Calculations on gaseous SiH(OH)3⁺ (doublet, cation of: trihydroxysilane) with ωB97X-D3(BJ) yield a distance from central Si to ligand H of 1.963 Å, a distance from central Si to ligand O of 1.577 Å, an angle H-Si-O of 95 ° and a θ_O-Si-O of 119 °.
Calculations on thermal ALD of Ru on Ru(0001) from Ru(cymene)(chd), then CH3CH2I, then H2 (doses: 10 Pa for 2 s then 100 Pa for 10 s then 100 Pa for 10 s, with 5 s purges, chd: 1,3-cyclohexadiene, cymene: p-cymene) with a mean-field microkinetic model on optB88-vdW//rev-vdW-DF2 (worse than guessing on published processes) (remark: this model missed its lab check; the model has no sink for the precursor's carbon, so any that stays limits growth; no growth of Ru, with solid C favoured; that may be false, as this functional puts deposition too far uphill; not yet steady) yield a net Ru gain per ALD cycle at a substrate temperature of 100 °C of 0.062 atoms/nm².